Simulation summary

Nb₂TaO₈ (P1̄, No. 2); r2SCAN meta-GGA; average potential for lithium uptake down to 0.05 V: 1.03 V; gravimetric Li capacity (0.05 V lower cut-off): 867 mAh/g; relative volume change upon reaction with lithium down to 0.05 V: 67 %
MgSi5 (P21/m); r2SCAN meta-GGA; density: 2.30 g/cc; energy above the convex hull of competing phases: 74 meV per atom; cohesive energy: 4.15 eV per atom; electronic density of states at the Fermi level N(E_F): 0.09 per eV per atom
SnHgLi₂Se₄ (Pmn2₁, No. 31); HSE06 hybrid DFT; calculated band-gap energy: 1.9 eV; vs measured: band gap = 1.93 eV (single crystal)
Mo₂NiO₇ (P1̄, No. 2); r2SCAN+U+rVV10 (remark: the magnetic order is undecided); magnetic moment: 0.0 μB per atom
Cu₂TiO₆Se (P1̄, No. 2); r2SCAN+rVV10; heat of formation: -1.5 eV per atom
Y6Co13Cu5 (P-3m1); r2SCAN+DMFT at 600 K with a fixed double counting; magnetic-ion character at the poorer band edge in DMFT, set to 0 if gapless or if a wide band determines the gap: 0.00 %
Mo5O14Cl2 (P21), (001) surface; r2SCAN+rVV10; IP: 8.4 eV
CaMg2Be6Al3N9 (P63); diffusion Monte Carlo on cohesion (with LDA's fixed nodes, against r2SCAN); DMC correction to the cohesive energy: -0.11 eV per atom
V₅Cr₃O₁₂ (I2₁3, No. 199); r2SCAN+U; density: 4.87 g/cc
TaON (Pca2₁, No. 29); HSE06 hybrid DFT; magnetic moment: 0.0 μB per atom
AgGaSnO2 (C2/m); r2SCAN+rVV10; cell volume per atom: 16 Å3/atom
CoBa₄S₅ (P2₁/m, No. 11); HSE06 hybrid DFT; calculated band-gap energy: 2.0 eV
Cu2Ge3O8 (C2/m); r2SCAN+U; heat of formation: -1.5 eV per atom
V3WFe8Ga4 (Pm-3m); r2SCAN meta-GGA; modulus of rigidity: 99 GPa; E: 247 GPa
B₈O₃S₆ (P321, No. 150); r2SCAN+rVV10; heat of formation: -1.1 eV per atom
FeLuC (P4₂/mmc, No. 131); r2SCAN meta-GGA; magnetic moment: 0.0 μB per atom
Na₃K₂B₃ (I4/mmm, No. 139); r2SCAN meta-GGA; density: 1.11 g/cc; energy above the convex hull of competing phases: 79 meV per atom; cohesive energy: 2.91 eV per atom; electronic density of states at the Fermi level N(E_F): 0.32 per eV per atom
Al₂BeAs₂Te (P3m1, No. 156); r2SCAN+rVV10; density: 4.16 g/cc; energy above the convex hull of competing phases: 16 meV per atom; cohesive energy: 3.88 eV per atom
BeLaSi₂ (C2/m, No. 12); r2SCAN meta-GGA; heat of formation: -0.4 eV per atom
PrZn3MnN4 (P-1); r2SCAN meta-GGA (remark: 4f moments left out); magnetic moment: 0.0 μB per atom
Ga2GeO5 (Pnnm); r2SCAN meta-GGA; magnetic moment: 0.0 μB per atom
Sc₂Zn₃LiS₆ (P3m1, No. 156); r2SCAN+rVV10 (remark: the magnetic order is undecided); magnetic moment: 0.0 μB per atom
Ba3Nb2O8 (C2/c); r2SCAN meta-GGA; calculated band-gap energy: 5.3 eV
RhSc₃O₆ (R3̄, No. 148); r2SCAN+rVV10; cell volume per atom: 12 Å3/atom